Simulation summary

r2SCAN+rVV10 gives CaBa$_2$P$_2$ (#14) a C$_{46}$ of 1.3 GPa. r2SCAN+rVV10 shifted to the HSE06 gap gives ZnCuAgSiTe$_4$ (#82) a long-wavelength refractive index of 3.11, an electronic dielectric constant of 9.68, a n(589 nm) of 3.36, a birefringence Δn at long wavelengths of 0.092, a double refraction for 589 nm light of 0.611 and an E$_{onset}$ (direct absorption, α = 1/μm) of 1.04 eV.